sudovikovite (PtSe₂), Cd(Pt) center, 1-in-9 replacement | HSE06+D3(BJ) | DOS within ~0.4 eV of E_F 0.183 states/eV per atom
La2Pd4P3 (space group I-4m2), (100) surface, 6.2 Å film | DFT-r2SCAN | DOS within ~0.2 eV of E_F 0.432 states/eV per atom
Rh3Al4 (space group R-3m), (0001) surface, 20.2 Å film | MACE-MPA-0 (machine-learned potential) | surface energy 1.40 J m-2
BaIrGe (space group P213), (001) surface, 6.7 Å film | vdW-DF (remark: doubtful: it includes the strain energy of another functional's geometry) | surface energy 0.95 J m-2
ScZrRuGa (space group P4mm, tetragonal) | DFT-PBEsol | DOS within ~0.2 eV of E_F 0.357 states/eV per atom | ⟨v_F⟩ 3.115 10⁵ m/s | Voigt–Reuss–Hill shear modulus 59.81 GPa | E_Hill 155.6 GPa | c11 225.9 GPa | c12 76.96 GPa
CaZn₄Si₃ (space group P4/mmm, tetragonal), Siᵢ[0] center, 32-atom simulation cell, with respect to the elemental phases | DFT (LDA) (remark: doubtful: it includes the strain energy of another functional's geometry) | defect formation energy 1.61 eV
Pb₄SnS₂Se₃ (space group R3̄m, rhombohedral), (112̄0) face, 4.2 Å slab | DFT-PBEsol | surface energy 0.26 J m-2
W₂RuPt (space group I4/mmm, tetragonal) | DFT-PBEsol | mean atomic volume 14.7 Å^3/atom